Calculated properties

compound & space group & case & theory & DOS near E$_F$ (about ±0.2 eV) [states/eV per atom] \\
\hline
NiPd$_2$Te$_2$ & Ibam & (110) slab, thickness t = 10.9 Å & BEEF-vdW & 0.602 \\
In3Se4 & C2/m & (110) surface, 11.4 Å film & SCAN+rVV10 & 0.234 \\